DFT results

| Formula | Space group | Theory | Bulk modulus [GPa] |
|---|---|---|---|
| Mg2BeTe3 | Cmc21, No. 36 | PET-OMAD-S+D3(BJ) (machine-learned potential) | 45 |
| Au4Si3Sb | I4/mmm, No. 139 | PET-OMat-S (machine-learned potential) | 86 |
| Hf2WV2Se10 | P-3m1 | rVV10 | 38 |
| Bi2CdS4 | R-3m, No. 166 | r²SCAN+D3(BJ) | 42 |
| Au2Mg2Eu | I4/mmm, No. 139 | MACE-MPA-0 (machine-learned potential) | 51 |
| ordered Ge0.125Si0.875 | P-4m2, No. 115 | PET-OMAD-S (machine-learned potential) | 85 |
| Ba2RuMgN | P4/mmm | DFT-PBEsol | 56 |
| WV4C4O | R-3m, No. 166 | DFT-PBEsol | 306 |